| Compound | Case | Functional | Remark | ΔΔE_TS (covered − clean, each vs. gas phase) [eV] |
|---|---|---|---|---|
| reaction Rh(cod)(Cp)* + O* → Rh(cyclo[CH2CH2CHCHCH2CHCHCH])(Cp)* + OH* on Rh(111) precovered with 5.1 O per nm² | 1.57 nm² cell, cod: 1,5-cyclooctadiene | rev-vdW-DF2 | this method missed its lab check on clean surfaces' barriers; the clean surface's cell may differ in width; it binds differently on the clean surface | 0.62 |
| CH₃CH₂OH* → CH₃CHOH* + H* on EtCp-precovered Ru(0001) (1.9 EtCp/nm²) | slab area 1.59 × 10⁻¹⁴ cm² per cell | RPBE//rev-vdW-DF2 | it binds differently on the clean surface; the clean surface's cell may differ in width | 0.97 |
| H₂* dissociation to 2 H* on Cp/Mo(110) at 1.7 Cp/nm² | slab area 1.75 × 10⁻¹⁴ cm² per cell | optB88-vdW//rev-vdW-DF2 | the same calculation in rev-vdW-DF2 missed its lab check on clean surfaces' barriers; the clean surface's cell may differ in width | 0.02 |
| reaction Ir(acac)(CO)2* → Ir(CH3C(O)CC(CH3)O)(CO)2* + H* on Ir(111) precovered with 5.0 O per nm² | 1.61 nm² cell, acac: acetylacetonate | rev-vdW-DF2 | this method missed its lab check on clean surfaces' barriers; the clean surface's cell may differ in width | 0.79 |
| the reaction Al(Me-amd)(CH3)* → Al(Me-amd)* + CH3* on Al-terminated θ-CuAl2(001) precovered with 8.2 N per nm² | 1.46 nm² cell, Me-amd: N,N'-dimethylacetamidinate | rev-vdW-DF2 | this method missed its lab check on clean surfaces' barriers; the saddle has no imaginary mode on a rigid slab; the surface itself rearranges; the search may have missed a lower arrangement of the layer; may include a further rebuilding of the surface; it binds differently on the clean surface | -0.62 |
| the reaction Ni(CO)4* → Ni(CO)3* + CO* on Al/Ni-terminated NiAl(110) precovered with 12.8 Al per nm² | 0.94 nm² cell | RPBE//rev-vdW-DF2 | the saddle has no imaginary mode on a rigid slab; the surface itself rearranges; it binds differently on the clean surface | 0.76 |
| SiH₄* → SiH₃* + H* on Si-terminated C54-TiSi₂(111) (8.8 preadsorbed Si/nm²) | slab area 1.36 × 10⁻¹⁴ cm² per cell | rev-vdW-DF2 | this method missed its lab check on clean surfaces' barriers; the clean surface's value is doubtful; it binds differently on the clean surface | 1.04 |
| reaction SiH2Cl2* → SiH2Cl* + Cl* on Ni/Si-terminated NiSi(111) precovered with 1.9 acac per nm² | 1.54 nm² cell, acac: acetylacetonate | r2SCAN+rVV10//rev-vdW-DF2 | the same calculation in rev-vdW-DF2 missed its lab check on clean surfaces' barriers; it binds differently on the clean surface; the clean surface's cell may differ in width; the clean surface's value is doubtful | -0.37 |
| reaction Mo(N(CH3)2)4* → Mo(N(CH3)2)3* + N(CH3)2* on Si-terminated tetragonal MoSi2(112) precovered with 6.1 Cl per nm² | slab area 1.65 × 10⁻¹⁴ cm² per cell | r2SCAN+rVV10//rev-vdW-DF2 | the same calculation in rev-vdW-DF2 missed its lab check on clean surfaces' barriers; the surface itself rearranges; the layer rearranges into a higher form than its reference, and a lower one may exist; the search may have missed a lower arrangement of the layer; may include a further rebuilding of the surface; the clean surface's value is doubtful; it binds differently on the clean surface | 1.25 |